Computed values

La3Ga2AlO9 (P-3m1) | DFT-r2SCAN | bulk modulus B 204 GPa
Li2DyIO6 (R-3) | DFT-r2SCAN | hole eff. mass (ab plane) 6.1 m_e | effective hole mass along the crystallographic c axis 3.3 m_e
Al₃Ag₆Ca₂ (R3̄c) | DFT-r2SCAN | plasma energy ħω_p 3.41 eV | root-mean-square Fermi velocity 5.01 ×10⁵ m/s | ρ0 × λ 22.9 ×10⁻¹⁶ Ω m² | plasma frequency along the direction where it is lowest 3.36 eV | ħω_p (max) 3.52 eV | product of resistivity and electron mean free path along the most favourable axis 21.5 ×10⁻¹⁶ Ω m²
Zr4C2Bi (R-3m) | DFT-r2SCAN | unscreened Drude plasma energy 3.98 eV | minimum unscreened plasma energy over polarizations 2.06 eV | lowest bulk plasmon energy 16.26 eV | plasmonic figure of merit −ε′/ε″ at 633 nm 0.22 | percentage of solar radiation absorbed by an opaque slab 43 % | VLT (10 nm film) 38 %
RhLaGeF (P4/nmm) | DFT-r2SCAN | R(450 nm) 42 % | R(550 nm) 47 % | R(633 nm) 49 % | R(650 nm) 50 %
GaPd₂Y₂ (Immm) | DFT-r2SCAN (remark: metallic, and in good metals electrons carry most of the heat) | B/G 3.26 | compressional wave velocity 4.41 km/s | transverse elastic wave velocity vt 2.06 km/s | Debye sound velocity vD 2.32 km/s | θD 251 K | theoretical minimum κL 0.63 W/(m K)
Al₃O₃N (Pnma) | DFT-r2SCAN | bulk modulus B 235 GPa
SnRa₂ (Fm3̄m), Sn-119 Moessbauer spectrometry | DFT-r2SCAN | isomeric shift of Sn referred to CaSnO₃ or SnO₂ 1.89 mm/s | tin quadrupole splitting Δ 0.00 mm/s
NiCoScP₂ (I4̄m2) | DFT-r2SCAN | hyperbolic bandwidth 0.00 eV | average interband dielectric loss factor ε″ over the 800–2500 nm band 42
MgK₂B₄N₄H₂₀ (I4₁/a) | DFT-r2SCAN | linear pressure coefficient of Eg 102 meV/GPa | computed ∂Eg/∂(ln V) -1.46 eV | computed change in the smallest direct energy gap per unit volumetric strain -1.60 eV | bulk modulus 14.4 GPa
SrLaCuGaO5 (Cc) | r2SCAN+U | magnetic moment 0.00 μB per atom
Zn12In (I4/mmm) | DFT-r2SCAN (remark: elastically unstable) | D_calc 7.34 g/cm³